CoKO$_2$ in P4/nmm was studied in r2SCAN+U, where its lowest optical vibration at Γ in either order equals 102 cm⁻¹ and its spin-phonon shift at Γ equals 10 cm⁻¹.
K2NiF5 in P21/c was studied in r2SCAN+U, where its lowest optical vibration at Γ in either order equals 24 cm⁻¹ and its spin-phonon shift at Γ equals 28 cm⁻¹.